First-principles data

Calculations on GaCaSiN3 (space group Cc) with evGW0 yield a calculated energy band gap of 5.47 eV.

Calculations on Cs2CuVSe4 (space group Fddd) (start: r²SCAN) with GW (G0W0 from r²SCAN) yield a calculated energy band gap of 2.08 eV.

Calculations on Fe3Cd (space group P42/mcm) with r2SCAN yield a calculated energy band gap of 0.00 eV.

With HSE06, we obtain for Ga24AuB7N32 (space group P1) a calculated energy band gap of 1.20 eV.

With r2SCAN, we obtain for Zr2Sc2CsN5 (space group P2_1/m) a calculated energy band gap of 1.17 eV.

Calculations on zinc blende BePo (space group F-43m) with r²SCAN+rVV10 yield a calculated energy band gap of 1.88 eV.

With HSEsol, we obtain for LiPa3O8 (space group Pm-3m) a calculated energy band gap of 4.17 eV.

With evGW0, we obtain for InAlB2O6 (space group R-3) a calculated energy band gap of 7.42 eV.

Calculations on Pt4Pd3IrSi4 (space group P-43m) with OFR2 yield a calculated energy band gap of 0.00 eV.

With r2SCAN, we obtain for AlBe4C2N (space group P3m1) a calculated energy band gap of 1.49 eV.

With r2SCAN, we obtain for PbAl7Zr2Ba2 (space group P-3m1) a calculated energy band gap of 0.00 eV.

Calculations on IrSr3O6 (space group Ia-3) with HSE06 yield a calculated energy band gap of 2.19 eV.

With HSE06, we obtain for InNi2Hf2Sb (space group I-42d) a calculated energy band gap of 0.45 eV.

Calculations on MgCu2SiSe4 (space group I-42m) with HSE06 yield a calculated energy band gap of 2.05 eV.

Calculations on Sn7Cs24Sb2Te23 (space group P1) (NSP calculation) with HSEsol yield a calculated energy band gap of 0.49 eV.

Calculations on Ga6Rb2CsGe7As4 (space group F-43m) with r²SCAN+rVV10 yield a calculated energy band gap of 0.00 eV.

With HSE06, we obtain for L10 AgSbTe2 a calculated energy band gap of 0.00 eV. When AgSbTe2 (rocksalt, Fm-3m) is measured, the band gap is 0.01 eV.

With HSE06 with spin-orbit coupling, we obtain for Be2Si2SbAs3 (space group C2) a calculated energy band gap of 1.29 eV.

With r2SCAN, we obtain for SnIr2Sb4Te (space group Pnnm) a calculated energy band gap of 0.43 eV.

Calculations on K2Zn(SO4)2·6H2O (space group P2_1/c) with r2SCAN yield a calculated energy band gap of 5.66 eV.

With r²SCAN+rVV10, we obtain for Ge11MoTe8Se4 (space group P3m1) a calculated energy band gap of 0.00 eV.

Calculations on VAuO3 (space group Imma) with HSE06 yield a calculated energy band gap of 1.57 eV.

With HSE06, we obtain for LiSrBiMoO6 (space group Pna21) a calculated energy band gap of 4.13 eV.

Calculations on trirutile-type Al2TeO6 with HSE06 yield a calculated energy band gap of 4.29 eV.